Simulation summary

- InVO(PO4) (space group P-1), at 300 K: r2SCAN+U third-order force as a percentage of the second-order force for classical thermal displacements 14, percentage contribution of four-phonon processes to the scattering of heat-carrying phonons 6, off-diagonal contribution to lattice thermal conductivity in percent 6
- Zn2P2S6 (space group C2/m), at 300 K: r2SCAN+rVV10 third-order force as a percentage of the second-order force for classical thermal displacements 15, percentage contribution of four-phonon processes to the scattering of heat-carrying phonons 14, off-diagonal contribution to lattice thermal conductivity in percent 14
- RhAlF6 (space group No. 148), at a temperature of 300 K: r2SCAN third-order force as a percentage of the second-order force for classical thermal displacements 16, percentage contribution of four-phonon processes to the scattering of heat-carrying phonons 5, off-diagonal contribution to lattice thermal conductivity in percent 2
- perovskite LuGaO3 (space group Pnma), at 600 K: r2SCAN third-order force as a percentage of the second-order force for classical thermal displacements 20, percentage contribution of four-phonon processes to the scattering of heat-carrying phonons 14, off-diagonal contribution to lattice thermal conductivity in percent 22
- AlMg2AgSe4 (space group No. 121), at a temperature of 300 K: r2SCAN+rVV10 third-order force as a percentage of the second-order force for classical thermal displacements 21, percentage contribution of four-phonon processes to the scattering of heat-carrying phonons 25, off-diagonal contribution to lattice thermal conductivity in percent 4
- Ni3CuO4 (space group No. 65), at a temperature of 600 K: r2SCAN+U third-order force as a percentage of the second-order force for classical thermal displacements 25, percentage contribution of four-phonon processes to the scattering of heat-carrying phonons 18, off-diagonal contribution to lattice thermal conductivity in percent 8
- OsFeO4 (space group No. 109), at a temperature of 600 K: r2SCAN+U third-order force as a percentage of the second-order force for classical thermal displacements 21, percentage contribution of four-phonon processes to the scattering of heat-carrying phonons 8, off-diagonal contribution to lattice thermal conductivity in percent 6
- AlMnSi (space group No. 62), at a temperature of 300 K: r2SCAN third-order force as a percentage of the second-order force for classical thermal displacements 11, percentage contribution of four-phonon processes to the scattering of heat-carrying phonons 5, off-diagonal contribution to lattice thermal conductivity in percent 2
- CsAs3O8 (space group No. 15), at a temperature of 300 K: r2SCAN third-order force as a percentage of the second-order force for classical thermal displacements 13, percentage contribution of four-phonon processes to the scattering of heat-carrying phonons 14, off-diagonal contribution to lattice thermal conductivity in percent 11
- LiSr2CoN2 (space group P42/mnm), at 300 K: r2SCAN third-order force as a percentage of the second-order force for classical thermal displacements 21, percentage contribution of four-phonon processes to the scattering of heat-carrying phonons 6, off-diagonal contribution to lattice thermal conductivity in percent 2
- tricalcium silicate (space group No. 186), at a temperature of 300 K: r2SCAN third-order force as a percentage of the second-order force for classical thermal displacements 15, percentage contribution of four-phonon processes to the scattering of heat-carrying phonons 10, off-diagonal contribution to lattice thermal conductivity in percent 12
- calcium zirconium sulfide (space group No. 62), at a temperature of 300 K: r2SCAN third-order force as a percentage of the second-order force for classical thermal displacements 17, percentage contribution of four-phonon processes to the scattering of heat-carrying phonons 8, off-diagonal contribution to lattice thermal conductivity in percent 12
- ordered Cd0.5Zn0.5Se (space group No. 160), at a temperature of 300 K: r2SCAN+rVV10 third-order force as a percentage of the second-order force for classical thermal displacements 23, percentage contribution of four-phonon processes to the scattering of heat-carrying phonons 22, off-diagonal contribution to lattice thermal conductivity in percent 1
- Co3NiO8 (space group No. 166), at a temperature of 600 K: r2SCAN+U+rVV10 third-order force as a percentage of the second-order force for classical thermal displacements 17, percentage contribution of four-phonon processes to the scattering of heat-carrying phonons 7, off-diagonal contribution to lattice thermal conductivity in percent 2
- ThTa2O7 (space group C2/m), at 300 K: r2SCAN third-order force as a percentage of the second-order force for classical thermal displacements 12, percentage contribution of four-phonon processes to the scattering of heat-carrying phonons 16, off-diagonal contribution to lattice thermal conductivity in percent 24
- ZnMn(CO3)2 (space group R-3), at 300 K: r2SCAN+U third-order force as a percentage of the second-order force for classical thermal displacements 12, percentage contribution of four-phonon processes to the scattering of heat-carrying phonons 8, off-diagonal contribution to lattice thermal conductivity in percent 7
- EuTaO4 (space group P2/c), at 300 K: r2SCAN third-order force as a percentage of the second-order force for classical thermal displacements 15, percentage contribution of four-phonon processes to the scattering of heat-carrying phonons 4, off-diagonal contribution to lattice thermal conductivity in percent 4
- TiMnBi2O6 (space group No. 146), at a temperature of 300 K: r2SCAN+U third-order force as a percentage of the second-order force for classical thermal displacements 15, percentage contribution of four-phonon processes to the scattering of heat-carrying phonons 17, off-diagonal contribution to lattice thermal conductivity in percent 27
- AgCu2AsS4 (space group I-42m), at 300 K: r2SCAN third-order force as a percentage of the second-order force for classical thermal displacements 24, percentage contribution of four-phonon processes to the scattering of heat-carrying phonons 29, off-diagonal contribution to lattice thermal conductivity in percent 12
- Ca2KCsSb2 (space group No. 99), at a temperature of 300 K: r2SCAN+rVV10 third-order force as a percentage of the second-order force for classical thermal displacements 21, percentage contribution of four-phonon processes to the scattering of heat-carrying phonons 15, off-diagonal contribution to lattice thermal conductivity in percent 7
- niobium monoxide (space group No. 221), at a temperature of 300 K: r2SCAN third-order force as a percentage of the second-order force for classical thermal displacements 14, percentage contribution of four-phonon processes to the scattering of heat-carrying phonons 17, off-diagonal contribution to lattice thermal conductivity in percent 1
- ScInB2O6 (space group No. 148), at a temperature of 300 K: r2SCAN third-order force as a percentage of the second-order force for classical thermal displacements 13, percentage contribution of four-phonon processes to the scattering of heat-carrying phonons 3, off-diagonal contribution to lattice thermal conductivity in percent 2
- PtCu3O6 (space group No. 146), at a temperature of 300 K: r2SCAN third-order force as a percentage of the second-order force for classical thermal displacements 15, percentage contribution of four-phonon processes to the scattering of heat-carrying phonons 4, off-diagonal contribution to lattice thermal conductivity in percent 3
- CsRbCa2Bi2 (space group P4mm), at 600 K: r2SCAN+rVV10 third-order force as a percentage of the second-order force for classical thermal displacements 30, percentage contribution of four-phonon processes to the scattering of heat-carrying phonons 23, off-diagonal contribution to lattice thermal conductivity in percent 9
- zirconium(IV) nitride (space group No. 62), at a temperature of 300 K: r2SCAN third-order force as a percentage of the second-order force for classical thermal displacements 13, percentage contribution of four-phonon processes to the scattering of heat-carrying phonons 8, off-diagonal contribution to lattice thermal conductivity in percent 13
- Lu2GeO5 (space group No. 15), at a temperature of 300 K: r2SCAN third-order force as a percentage of the second-order force for classical thermal displacements 15, percentage contribution of four-phonon processes to the scattering of heat-carrying phonons 12, off-diagonal contribution to lattice thermal conductivity in percent 16
- L12 Ni3Ge (space group No. 221), at a temperature of 600 K: r2SCAN third-order force as a percentage of the second-order force for classical thermal displacements 23, percentage contribution of four-phonon processes to the scattering of heat-carrying phonons 21, off-diagonal contribution to lattice thermal conductivity in percent 7
- La2NI3 (space group No. 12), at a temperature of 300 K: r2SCAN+rVV10 third-order force as a percentage of the second-order force for classical thermal displacements 17, percentage contribution of four-phonon processes to the scattering of heat-carrying phonons 6, off-diagonal contribution to lattice thermal conductivity in percent 8
- Al4CoB2O10 (space group No. 14), at a temperature of 600 K: r2SCAN+U third-order force as a percentage of the second-order force for classical thermal displacements 15, percentage contribution of four-phonon processes to the scattering of heat-carrying phonons 7, off-diagonal contribution to lattice thermal conductivity in percent 20
- demicheleite-(I) (bismuth sulfoiodide) (space group No. 62), at a temperature of 600 K: r2SCAN+rVV10 third-order force as a percentage of the second-order force for classical thermal displacements 26, percentage contribution of four-phonon processes to the scattering of heat-carrying phonons 24, off-diagonal contribution to lattice thermal conductivity in percent 16
- Sm2O2Te (space group No. 139), at a temperature of 300 K: r2SCAN third-order force as a percentage of the second-order force for classical thermal displacements 15, percentage contribution of four-phonon processes to the scattering of heat-carrying phonons 12, off-diagonal contribution to lattice thermal conductivity in percent 2
- BaRh2Ge4S6 (space group Pbca), at 300 K: r2SCAN third-order force as a percentage of the second-order force for classical thermal displacements 14, percentage contribution of four-phonon processes to the scattering of heat-carrying phonons 5, off-diagonal contribution to lattice thermal conductivity in percent 4